Simulation summary

[rev-vdW-DF2//r2SCAN+rVV10] glassy HfF4, reaction HfBr2* + F* + HBr(g) → HfBr3* + HF(g) at a top Hf atom (originally bonded to 6 F), simulation cell with a 1.39 nm² cross-section parallel to the surface (remark: not checked against measurements; a state may be metastable; one site of one small amorphous model): reaction energy of the ligand's uptake = 0.45 eV
[RPBE//r2SCAN+rVV10] (100) HfF4, reaction Hf(HCOO)2* + F* + HCOOH(g) → Hf(HCOO)3* + HF(g) at a top Hf atom (originally bonded to 6 F), simulation cell with a 1.52 nm² cross-section parallel to the surface (remark: not checked against measurements): reaction energy of the ligand's uptake = 0.38 eV
[ωB97M-V//r2SCAN+rVV10] β-ZrF4(-111), reaction Zr(py)* + pyridine(g) → Zr(py)2* (py = pyridine) at a top Zr atom (originally bonded to 6 F), 1.80 nm² cell (remark: not checked against measurements; a state may be metastable): reaction energy of the ligand's uptake = -1.16 eV
[ωB97M-V//r2SCAN+rVV10] (11-20) face of alpha-AlF3, reaction Al(hfac)* + F* + Hhfac(g) → Al(hfac)2* + HF(g) at a top Al atom (originally bonded to 5 F), simulation cell with a 1.39 nm² cross-section parallel to the surface (remark: not checked against measurements; a state may be metastable): reaction energy of the ligand's uptake = -0.60 eV